{"formula": "gaseous VH(NHMe)3⁻", "case": "triplet, anion of: hydridotris(methylamido)vanadium", "xc": "ωB97X-D3(BJ)", "stockholder (Hirshfeld) charge on V [e]": 0.22, "Hirshfeld charge of the monatomic H ligand on the V center [e]": -0.25, "Hirshfeld charge on each methylamido ligand [e]": -0.32, "unpaired spin population on vanadium from Hirshfeld analysis": 1.86, "Hirshfeld spin density on the terminal H of the central V atom": 0.01, "Hirshfeld spin population on each methylamido ligand": 0.04}